Computed values

Within LAK on r2SCAN geometries, an O atom (bonded to 2 In and 1 Zn; 3.90 Å from the defect) at an O vacancy (charge 0; the missing O was bonded to 2 In and 1 Ga; nearest metals In at 1.7 Å, Ga at 1.7 Å, In at 1.8 Å, Zn at 3.4 Å and In at 3.8 Å) in low-density amorphous InGaZnO$_{4}$ (4.75 g/cm³) (remark: such values missed their lab check; a learned potential made the glass; the sign means little, as η is near 1) is found to have a ¹⁷O C_Q of -3.09 MHz.